Simulation summary

1. Ba3Cd4O7 (barium cadmium oxide) [C2/m]: r²SCAN bulk modulus 98 GPa
2. intermetallic CaNi4Sn [F-43m]: r²SCAN volume 14.2 Å³/atom
3. CeTh7O16 (cerium thorium oxide) [C2/m]: r²SCAN static dielectric constant 22.1
4. SrHfSiO5(100) surface [C2/c]: r²SCAN ionization energy 6.29 eV
5. ordered Sn0.5Ge0.5Se [R3m]: HSE computed band gap 0.35 eV
6. UMo6S8 [R-3], (11-20) surface: r²SCAN adsorption energy of whole H2 in r2SCAN -0.35 eV
7. ordered Ba0.75Ca0.25Al2O4 [P-31m]: r²SCAN net magnetic moment 0.00 μB/atom
8. Hf6Zr7AsN12 [P-6m2], rich: N: r²SCAN surface energy of the lowest termination of the easiest face at the N-rich limit 0.97 J/m², work function of the lowest termination of the easiest face at the N-rich limit 5.29 eV